Computed values

Crystal	System	Method	Remark	Result
amorphous In-Zn oxide (In:Zn = 5:1)	O atom (bonded to 1 In and 2 Zn at 1.92 to 2.08 Å), defect-free, quenched sample 7	HSE06 on r²SCAN geometries	such values missed their lab check; a learned potential made the glass; the sign means little, as η is near 1	NQCC C_Q for ¹⁷O 4.43 MHz
amorphous Si2N2O with 1.7 NH2, 3.4 OH and 3.4 NH per nm²	O atom (bonded to N of the surface; accepting an H bond from O) of reacted O3 (split into O2 (on Si) and H2NO (with NH2 from the slab, with no bond to the surface)), coverage 0.85 per nm²	r²SCAN on r²SCAN+rVV10 geometries	one small patch, and a learned potential made the glass; the surface is metastable, as it has a lower form; other products may be lower	net Bader charge of the oxygen atom in the ground state -0.39 e